Calculated properties

At the r2SCAN+rVV10 level, the reaction SiCl3* + H* → SiCl2* + HCl(g) (elimination from an adsorbed fragment; the group's Cl leaves with the other site's H) at neighbouring atoms of two dimers in one row (Si-SiCl3 and Si-H) on H/Si(001)-(2×1), H-covered everywhere but the reaction site (A = 2.36 nm² per surface cell) shows a Cl-H distance at the transition state (a bond that the reaction forms) of 1.40 Å, a Si-Cl distance at the transition state (a bond that the reaction breaks) of 3.05 Å, a Si-H distance at the transition state (a bond that the reaction breaks) of 1.99 Å and a lower bound on the transition state's imaginary frequency of 217 cm-1.
At the r2SCAN+rVV10 level, C (P63/mmc) (graphitic structure, in shear on (0001) along [1-100], other stresses relaxed) (remark: so low a stress is rough, and there may be a later peak) shows a true shear stress (at 1.4% shear strain) of 0.06 GPa, a true shear stress (at 3.5% shear strain) of 0.15 GPa, a true shear stress (at 5.2% shear strain) of 0.22 GPa, a true shear stress (at 6.1% shear strain) of 0.25 GPa and a true shear stress (at 6.6% shear strain) of 0.26 GPa.
At the RPBE + defect scattering theory level, an Al antisite on the Pt site (Al_Pt) in PtAl (P213, no. 198) (remark: not checked against measurements; only the initial slope, as a whole at.% may add far less; may not be converged with the cell's size) shows a residual resistivity in the dilute limit of 31.7 μΩ cm per at.%.
According to a collision-limit estimate on ωB97M(2)//PBE0-D3(BJ), the gas-phase reaction Sn(OH)4 → Sn(OH)3 + OH (remark: not checked against measurements) has a log10 of an upper bound on the high-pressure rate constant in s⁻¹ (200 °C) of -23.1, a log10 of an upper bound on the high-pressure rate constant in s⁻¹ (300 °C) of -15.9 and a log10 of an upper bound on the high-pressure rate constant in s⁻¹ (400 °C) of -10.9.
At the r2SCAN+rVV10 on rescaled r2SCAN geometries level, a F interstitial (F_i) in W (Im-3m, no. 229) (preferred site, F with 4 W nearest neighbors, HF as F source and H2 as by-product) (remark: not checked against measurements) shows a solution energy (without zero-point energy) of 5.66 eV and a solution energy (with zero-point energy from r2SCAN) of 5.64 eV.
According to r2SCAN+rVV10//rev-vdW-DF2, the splitting of adsorbed Ta(NH2)F2 into adsorbed Ta(NH2)F and one fluorine adatom on the nitrogen-terminated (10-11) plane of epsilon-phase TaN (remark: this method puts whole depositions too far uphill) has a reaction energy (each species adsorbed separately) of -0.27 eV.
According to PBE0-D3(BJ)/SMD//B3LYP-D4, Si nitride Si-N bond cleavage by F⁻ (Si(NH2)2F-NHSiH3 cluster, water as solvent) (with 6 extra explicit water molecules and 1 M etchant, via an associative route) (remark: this method missed its lab check; the change with temperature is unreliable; probably overstates the barrier, as another protonated group would leave first; ωB97M-V's Si-N barriers are far below those from measured etch rates) has a log10 of the Eyring rate per bond in s⁻¹ (80 °C, 1 mol/L of etchant) of 3.6.
At the HSE06 on r2SCAN+rVV10 geometries level, ZrO2 in the tetragonal P42/nmc structure with Lu replacing 6.25% of the cations, charge-balanced by vacancies on 1.56% of the O sites (in-plane cell vectors of the polar phase's (111) plane scaled by -2% biaxial strain, own orientation of lowest energy, one special quasi-random Zr30Lu2O63 cell) (remark: not checked against measurements) shows a calculated band gap (counting any defect levels) of 5.6 eV.
At the ωB97M-V/SMD//B3LYP-D4 level, the aqueous cleavage of the Si-N bond of Si(NHSiH3)2(OH)-NHSiH3 (a cluster model of silicon nitride) by NH2O⁻ (3 further explicit waters, etchant at 1 mol/L, associative path) (remark: this method missed its lab check) shows a Gibbs energy of the reactant complex relative to the separated reactants (25 °C) of -15.6 kJ/mol, a Gibbs energy of the first transition state relative to the separated reactants (Si-O forms, 25 °C) of 27.2 kJ/mol, a Gibbs energy of the first intermediate relative to the separated reactants (adduct, 25 °C) of 11.0 kJ/mol, a Gibbs energy of the second transition state relative to the separated reactants (H transfer, 25 °C) of 30.8 kJ/mol, a Gibbs energy of the second intermediate relative to the separated reactants (adduct, 25 °C) of 29.2 kJ/mol and a Gibbs energy of the third transition state relative to the separated reactants (Si-N breaks, 25 °C) of 33.3 kJ/mol.
At the r2SCAN+rVV10 level, the reaction O-H* + Ru(EtCp)(dmpd) → O-Ru(dmpd)* + EtCpH (first ligand exchange; dmpd = 2,4-dimethylpentadienyl) on α-cristobalite SiO2(101) with 4.9 single silanols per nm² (1.63 nm² cell) shows a zero-point correction to the activation barrier (from the adsorbed state) of -0.06 eV, a zero-point correction to the transition-state energy (relative to the separated reactants) of -0.05 eV, a zero-point correction to the adsorption energy before reaction of 0.01 eV and a zero-point correction to the reaction energy (from the separated reactants to the separated products) of -0.04 eV.
At the r2SCAN-D4/SMD//B3LYP-D4 level, the aqueous cleavage of the Si-C bond of SiF3-CH3 (a cluster model of a low-k organosilicate) by HF (6 further explicit waters, etchant at 1 mol/L, associative path) (remark: this method missed its lab check) shows a Gibbs energy of the product complex relative to the separated reactants (25 °C) of -87.7 kJ/mol.
At the HSE06 on r2SCAN geometries level, an O atom (bonded to 1 In, 1 Ga and 1 Zn; 3.62 Å from the defect) at an O vacancy (charge +2; the missing O was bonded to 2 In and 1 Ga; nearest metals In at 2.3 Å, Ga at 2.9 Å, In at 3.0 Å, Ga at 3.7 Å and Ga at 3.8 Å) in amorphous InGaZnO4 (remark: such values missed their lab check; a learned potential made the glass) shows a quadrupole coupling C_Q of ¹⁷O of 6.11 MHz.
At the DFT-LDA level, scandium-doped GaN, hexagonal BN-like polymorph with planarity enforced, 12.5% cation-site doping (relaxed lattice parameters and positions (zero stress), one Ga42Sc6N48 SQS, no configurational averaging) (remark: the same calculation in HSE06 missed its lab check) shows a calculated band gap (counting any defect levels) of 1.7 eV.
According to r2SCAN+rVV10 on rev-vdW-DF2 geometries, an ordered monolayer of the phosphonic acid C12H11O3P (R-PO(OH)2 → RPO3H* + H*, R = biphenyl-4-yl, H* on a surface anion) on pristine anatase TiO2(101) (molecular coverage 5.17 nm⁻², 2 per periodic cell) (remark: not checked against measurements; not every molecule is bonded to the surface; protons moved, so the layer isn't quite the equation's product) has a reaction energy per molecule (from the uncoated surface and the gas, negative if favourable) of -2.16 eV.
According to r2SCAN+rVV10, a Pca2_1 Hf0.5Zr0.5O2 (111) slab in vacuum (5 cation layers) (1×2 slab, polar along c, layer-by-layer Hf/Zr ordering, each 91 Å² cell carrying 3 added OH⁻ on its positive face and as many H⁺ on its negative face) (remark: not checked against measurements) has an energy of the crystal that it was cut from relative to the bulk monoclinic (P21/c) phase of 38.7 meV per cation.
According to r2SCAN+rVV10//rev-vdW-DF2, the reaction Rh(CH2CHCHCH2)Cp(g) + 18 H2O(g) → Rh(s) + 9 CO2(g) + 47/2 H2(g) (remark: this method missed its lab check, putting depositions too far uphill) has an electronic reaction energy of 8.80 eV, a reaction free energy with each gas at 1 bar (200 °C) of -2.00 eV, a reaction free energy with each gas at 1 bar (300 °C) of -3.40 eV and a reaction free energy with each gas at 1 bar (400 °C) of -4.87 eV.